Calculated properties

crystal & case & functional & remark & smallest-magnitude principal component of A(⁸⁹Y) [MHz] & intermediate-magnitude principal value of the ⁸⁹Y hyperfine tensor [MHz] & ⁸⁹Y principal hyperfine coupling constant (largest in magnitude) [MHz] \\
\hline
cubic Y$_{2}$O$_{3}$ & hydrogen at an interstitial site (H$_{\mathrm{i}}$), charge 0, spin 1/2, about C3 symmetry, nucleus: Y with 6 O at 2.25 to 2.32 Å, 4.14 Å from the atom with the most spin, mean of 3 alike & HSE06 & this charge is never the stable one; the isotropic part lacks core polarization & -0.02 & 0.02 & -0.53 \\